formula, symmetry, method, result
Fe3MnLa4O12, P-1, r2SCAN meta-GGA, magnetization M 0.1 μB per atom
ZrHfPb3O7, I4mm, MACE-MPA-0 (machine-learned potential), atomic volume 16 Å3/atom